Calculated properties

Within DLPNO-CCSD(T)/CBS//B3LYP-D4 plus ωB97M-V/SMD solvation, the reaction of the HF2⁻ anion with Si(OH)F2–OSiH3 (model compound for SiO2) that cleaves the Si–O linkage in water (3 extra explicit H2O, [etchant] = 1 M, associative pathway) (remark: this method missed its lab check) is found to have a ΔG of the reactant complex vs. separated reactants (25 °C) of 19.7 kJ mol⁻¹, an activation free energy from the separated reactants to the first transition state (Si–F bond formation) at 25 °C of 35.2 kJ mol⁻¹, a ΔG for forming the first intermediate, an adduct, from the separate reactants at 25 °C of -1.1 kJ mol⁻¹, a Gibbs free energy ΔG at 25 °C of the second transition state, in which the Si–F bond forms and hydrogen is transferred, referenced to infinitely separated reactants of 36.9 kJ mol⁻¹, a ΔG(separated reactants → adduct Int2) at 25 °C of 22.2 kJ mol⁻¹ and a Gibbs energy of the third reaction intermediate (adduct) minus the summed Gibbs energies of the individual reactants at 25 °C of 3.3 kJ mol⁻¹.

Within transition-state theory on rev-vdW-DF2//r²SCAN+rVV10, the reaction OH* + iPrOH → OiPr* + H2O (iPrOH = isopropanol) on amorphous SiO2 film surface with an areal OH density of 4.1/nm² (supercell area 1.45 nm², p_gas = 10 Pa) (remark: this method missed its lab check on sticking probabilities; one patch of a glass that a learned potential made; the slab has a lower form) is found to have a common logarithm of the net per-site reaction rate in s⁻¹ at 150 °C, competition from other reactions ignored of -5.3, a common logarithm of the net per-site reaction rate in s⁻¹ at 250 °C, competition from other reactions ignored of -4.6, a common logarithm of the net per-site reaction rate in s⁻¹ at 350 °C, competition from other reactions ignored of -4.1 and a common logarithm of the net per-site reaction rate in s⁻¹ at 450 °C, competition from other reactions ignored of -3.7.

the C6H6 adsorbate on Ru(10-15) was studied in RPBE//rev-vdW-DF2 (remark: the same calculation in rev-vdW-DF2 missed its lab check), where its adsorption energy ΔE_ads (exothermic negative) equals -0.93 eV and its formation energy ΔEf with respect to gaseous CH4 and H2 equals 6.07 eV.

Within optB88-vdW//rev-vdW-DF2, the elementary step CHC* → C2* + H* on Si-terminated MoSi2(10-11) (hexagonal phase) (remark: not checked against measurements) is found to have a reaction energy for separately adsorbed reactants and products of 0.99 eV.

Within PBE0-D3(BJ)//ωB97X-D3(BJ), gaseous OH (name: hydroxyl radical) (remark: not checked against measurements) is found to have a first vertical ionization energy of 13.07 eV, an adiabatic ionisation energy of 12.96 eV, an electron affinity (vertical) of 1.58 eV and a vertical detachment energy of the anion of 1.58 eV.

Si–N bond cleavage in Si(NH2)3-NHSi(CH3)3 (a cluster model of SiCN) by H3PO4 in aqueous solution (3 extra explicit H2O, [etchant] = 1 M, associative pathway) was studied in ωB97M-V/C-PCM//B3LYP-D4 (remark: this method missed its lab check), where its ΔG of the reactant complex vs. separated reactants (25 °C) equals -10.4 kJ mol⁻¹, its activation free energy from the separated reactants to the first transition state (Si–O bond formation) at 25 °C equals 22.2 kJ mol⁻¹, its ΔG for forming the first intermediate, an adduct, from the separate reactants at 25 °C equals 3.3 kJ mol⁻¹, its ΔG(separated reactants → adduct Int2) at 25 °C equals -23.7 kJ mol⁻¹, its Gibbs energy of the third reaction intermediate (adduct) minus the summed Gibbs energies of the individual reactants at 25 °C equals -34.1 kJ mol⁻¹ and its ΔG‡ of TS4 (H transfer) measured from the separated reactants at 25 °C equals -27.2 kJ mol⁻¹.

the reaction MoCl4(g) + Si2H6(g) → Mo(s) + 2 SiCl2(g) + 3 H2(g) was studied in CCSD(T) with measured sublimation enthalpies, where its heat of reaction at 298 K (ΔH) equals -0.84 eV.

the dipolar dissociation (DD) channel e⁻ + Ti(NH2)2 → [NH2]⁻ + [Ti(NH2)]⁺ + e⁻ (gas phase) was studied in ωB97M-V//ωB97X-D3(BJ) (remark: not checked against measurements), where its thermochemical threshold at 0 K equals 9.52 eV.

Within r²SCAN ΔSCF on r²SCAN+rVV10 geometries, a surface N atom (bonded to H and Si, and to Hf of the adsorbate; donating an H bond to N; level with the adsorbate-free surface's top heavy atom) beside the adsorbed product of the step N-H* + HfCl4 → N-HfCl3* + HCl on β-Si3N4(10-10) with 4.5 NH2 and 4.5 NH per nm² (coverage 0.76 per nm²) (remark: its lab check passed, but had no case like this; the product may have lower forms) is found to have a BE(N 1s) relative to E_vac of the surface prior to adsorption (single-line experimental calibration) of 401.07 eV, a ΔEB(N 1s) relative to the substrate line of -0.28 eV, a N 1s core-level shift excluding final-state screening, relative to the same line of the substrate of -0.37 eV and a final-state relaxation term in BE(N 1s) − BE(substrate N 1s) of 0.09 eV.

orthorhombic Pca2_1 Hf0.5Zr0.5O2 with Al and Ce on 12.5% and 6.25% of the cation sites and compensating V_O on 3.12% of the O sites (zero stress, single Hf13Zr13Al4Ce2O62 SQS, lowest-energy unconstrained switching path found, 32 f.u. reversed) was studied in r²SCAN+rVV10 (remark: not checked against measurements), where its polarisation switching barrier equals 55.4 meV per formula unit.

A substitutional W impurity at the Ge site (W_{Ge}) in GeSi3 (P-4m2, #115) (atomically ordered alloy) was studied in DD-RSH-CAM, where its d_min(W–Si), q = 0 equals 2.43 Å, its W displacement from the ideal lattice site, charge state 0 equals 0.04 Å, its d_min(W–Si), q = -1 equals 2.40 Å and its W displacement from the ideal lattice site, charge state -1 equals 0.05 Å.

Within LC-ωPBE-D3(BJ)/SMD//B3LYP-D4 with no outer waters, the aqueous conversion of [Ni(NO3)2(H2O)4] (octahedral, triplet, ligand bound by 2 O) to [Ni(NO3)2(H2O)3] (octahedral, triplet, ligand bound by 3 O) (balanced by liquid water; ligand, in any protonation state: nitrate) (remark: not checked against measurements) is found to have a standard free energy change ΔG° at 25 °C of 0.0 kJ mol⁻¹.